Q: What does GGA-PBEsol give for Si2CGe (space group Pmn21) ((001) plane strained biaxially by -0.75%)?
A: The calculated band gap is 0.00 eV.

Task: estimate the r²SCAN result for GaSc6InN8 (space group C2/m).
Answer: calculated band gap 1.04 eV

Task: estimate the HSE06@PBE result for a sheet of SnGe3Se4.
Answer: calculated band gap 1.48 eV

Task: estimate the HSEsol result for the lead zirconium titanium oxide Pb2ZrTiO6 (space group P4/mmm).
Answer: calculated band gap 2.83 eV